the gas-phase ligand exchange NbF5 + Zn(C2H5)2 → Nb(C2H5)F4 + Zn(C2H5)F; collision-limit rate theory on CCSD(T)//ωB97X-D3(BJ) (remark: not checked against measurements; no saddle was found, and the real rate may be far lower); log10 of an upper limit on the rate constant (cm³ molecule⁻¹ s⁻¹) at 100 °C in the high-pressure limit: -14.1; log10 of an upper limit on the rate constant (cm³ molecule⁻¹ s⁻¹) at 200 °C in the high-pressure limit: -12.9; log10 of an upper limit on the rate constant (cm³ molecule⁻¹ s⁻¹) at 300 °C in the high-pressure limit: -12.2; log10 of an upper limit on the rate constant (cm³ molecule⁻¹ s⁻¹) at 400 °C in the high-pressure limit: -11.7